First-principles data

formula  case  method  remark  segregation energy from the film's middle (negative if favorable) [eV per In]
substrate-free HfO2 film with a thickness of 6 cation layers, cut parallel to the (001) plane of the polar Pca21 crystal  c as the polar axis, (1×2) cell, adsorbates: 2 OH⁻ (positive face) and 2 H⁺ (negative face), defects per 52 Å² cell: 2 In_Hf and 1 V_O, dopant site: outermost cation layer at the positive polar face  PBEsol on r2SCAN+rVV10 geometries  the same calculation in r2SCAN+rVV10 missed its lab check; includes a lasting rearrangement of the host  -0.176